Computed values

[rev-vdW-DF2] HCHO on MeCp-covered Ir(111) (MeCp coverage 1.9 nm⁻²), slab cell with a surface area of 1.61 nm²: net Bader charge on the adsorbate = -0.55 e, work function change on adsorption = 0.03 eV, highest harmonic wavenumber of the adsorbate = 2883 cm-1
[r2SCAN-D4/SMD//B3LYP-D4 with 12 explicit outer waters] aqueous half-reaction [SeO4]²⁻ + 2 H⁺ + 2 e⁻ ⇌ [SeO3]²⁻ + H2O (remark: the method's mean absolute error on like measurements is 0.30 V): standard reduction potential vs SHE = 0.67 V
[r2SCAN+rVV10//rev-vdW-DF2] reaction Co(iPr-amd)* → Co* + iPr-amd* on Co(0001), iPr-amd: N,N'-diisopropylacetamidinate (remark: this method puts whole depositions too far uphill): reaction energy (each species adsorbed separately) = 0.10 eV
[transition-state theory on ωB97M-V//PBE0-D3(BJ)] the gas-phase reaction BH2(NEt2) → BH + HNEt2 (remark: not checked against measurements; the saddle lies below the separated products; the program warned about an electronic state): log10 of the high-pressure rate constant in s⁻¹ (200 °C) = -37.6, log10 of the high-pressure rate constant in s⁻¹ (300 °C) = -27.9, log10 of the high-pressure rate constant in s⁻¹ (400 °C) = -21.1
[PBE0-D3(BJ)] gaseous WCl2 (remark: a ground state's spin is unsure): W-Cl distance (centre to ligand) = 2.256 Å, intrinsic atomic orbital charge on the central W = 0.75 e, Bader charge on the central W = 1.17 e
[PBE0-D3(BJ) on r2SCAN+rVV10 geometries] threefold-coordinated (sp²) amorphous BN, reaction B-N + NH3 → B-NH2 + H-N of one molecule with one B-N bond, lowest of all such bonds tested (remark: barely checked against measurements; the glass is a bond-switching model; probably about 0.2 eV too low, to judge by coupled cluster on molecules): transition-state energy (relative to the free gas and the empty glass) = -1.14 eV
[DD-PBE0] interstitial oxygen in amorphous In₂O₃, at a site where it rests at charge 0 as a peroxide ion, with O bonded to In at 2.16 Å, In at 2.22 Å, and O bonded to In at 2.11 Å, In at 2.33 Å, In at 2.53 Å, Fermi level at the conduction band minimum, against ½O2 (remark: a learned potential made the glass; not checked against measurements, and a related check on crystals missed; a single hole may be bound too weakly; one site in one model): formation energy (charge -1) = 0.62 eV
[DD-PBE0] an interstitial O2 molecule in amorphous In-Ga-Zn oxide (In:Ga:Zn = 1:3:6), at a site beside a void where it rests at charge 0 as a triplet O2 molecule, with O bonded to Zn at 2.43 Å, and O bonded to no metal (remark: a learned potential made the glass; not checked against measurements, and a related check on crystals missed; one site in one model): transition level below conduction band (0/-2) = 1.11 eV, transition level below conduction band (0/-1) = 1.41 eV, transition level below conduction band (-1/-2) = 0.81 eV
[r2SCAN meta-GGA] S substituting for Ni at the metastable form of the coincidence interface of Si-terminated NiSi2(111) with O-terminated α-quartz SiO2(0001), one solute per 0.88 nm² of interface, lattice-matched at 7:4 surface cells with a 19.1° twist, mismatch strain of 2.4% and 2.4% taken up by SiO₂ (remark: not checked against measurements; an idealized interface, with no sites tried inside the SiO2; the partner has distorted; the clean interface may be only metastable; the fracture surfaces are metastable; the conductor would break within itself first; the bare oxygen-rich face may have a lower form): free-surface segregation energy from a substitutional site in bulk NiSi2 (negative if bound) (solute on the NiSi2 fracture surface) = -5.78 eV
[RPBE] bcc elemental iron, ruthenium at a substitutional site (Ru_Fe) (remark: this method missed its lab check): relaxation volume = 5.1 Å³, slope of the formation energy with tensile biaxial strain in the (110) plane = -63 meV/%, slope of the formation energy with tensile strain under uniaxial stress along [100] = -17 meV/%
[r2SCAN+rVV10//rev-vdW-DF2] C₆H₆-covered Si-terminated Mo₃Si(110), slab cell with a surface area of 2.03 nm² (remark: not checked against measurements): mean adsorption energy per adsorbate (negative if bound) (0.5 per nm²) = -0.57 eV, mean adsorption energy per adsorbate (negative if bound) (1.0 per nm²) = -0.59 eV, mean adsorption energy per adsorbate (negative if bound) (1.5 per nm²) = -0.58 eV, mean adsorption energy per adsorbate (negative if bound) (2.0 per nm²) = -0.58 eV, mean adsorption energy per adsorbate (negative if bound) (2.5 per nm²) = -0.57 eV, mean adsorption energy per adsorbate (negative if bound) (3.0 per nm²) = -0.58 eV
[r2SCAN on r2SCAN+rVV10 geometries] α-cristobalite SiO₂(101) with 4.9 Q³ silanols/nm², surface O atom (bonded to Si, and to Mg of the adsorbate; 0.4 Å below the adsorbate-free surface's top heavy atom) beside the adsorbed product of the step Mg-O-H* + HfCl4 → Mg-O-HfCl3* + HCl (earlier: MgCp2 binds at O-H and loses Cp as CpH, then H2O replaces the grafted group's Cp with OH, releasing CpH), coverage = 0.61/nm2 (remark: the product may have lower forms): Bader charge of O (ground state) = -1.60 e, Bader charge of O (with the core hole, counting its charge) = -0.86 e
[r2SCAN+rVV10] initially bare Al(110), after adsorbing 6.7 Br per nm², 0.90 nm² cell: mean Bader charge (added Br bonded to 2 Al) = -0.81 e, mean Br-Al bond length (added Br bonded to 2 Al) = 2.521 Å
[rev-vdW-DF2] otherwise H-covered Si(001)-2×1, band of the bend of SiH bonded to Cl and two Si (the lower in wavenumber of 2 such; one mode per cell) at the reacting site before the step Cl* + H* → HCl(g) (with one atom from each of two neighbouring top atoms that aren't dimerised (SiH-Cl and GeH-H); each site atom also has an outer H), 2.4 nm² cell (remark: not checked against measurements): infrared intensity (per cell, field normal to the surface) = 0.0 km/mol
[r2SCAN meta-GGA] InGaZnO₄ with an amorphous structure, O atom (bonded to 1 In, 1 Ga and 1 Zn; 3.41 Å from the defect) at an O vacancy (charge 0; the missing O was bonded to 1 In, 2 Ga and 1 Zn; nearest metals In at 1.6 Å, Zn at 2.0 Å, Ga at 2.3 Å, Ga at 2.5 Å and Ga at 2.8 Å) (remark: not checked against measurements; a learned potential made the glass; with the core hole its sign may differ): initial-state O 1s binding-energy shift (relative to its element's mean in the defect-free film) = -0.27 eV, initial-state O 1s binding-energy shift (relative to the same atom without the defect) = -0.15 eV
[LAK on r2SCAN geometries] amorphous ternary oxide containing indium and zinc in a mole ratio of 1 to 5, H atom (neighbours Zn at 1.71 Å (which has 3 O), Zn at 1.72 Å (4 O); nearest O at 2.35 and 2.70 Å) at an O vacancy holding two H (charge +1; as two H on metals; the missing O was bonded to 4 Zn; nearest metals Zn at 1.8 Å, Zn at 1.9 Å, Zn at 2.3 Å, Zn at 2.4 Å and Zn at 3.1 Å) (remark: a learned potential made the glass; the structure isn't a minimum in HSE06; this form is never the stable one in HSE06): isotropic ¹H hyperfine coupling = 447 MHz, principal ¹H hyperfine value (smallest in size) = 446 MHz, principal ¹H hyperfine value (middle in size) = 447 MHz, principal ¹H hyperfine value (largest in size) = 450 MHz